Calculations on a vacancy of In next to a vacancy of P in zinc-blende InP (F-43m) with DFT-r2SCAN (remark: v_In–v_P(+2) can rearrange into a lower defect; at or just beyond a band edge in HSE06) yield a (+2/+1) double donor level above the valence band of -0.15 eV.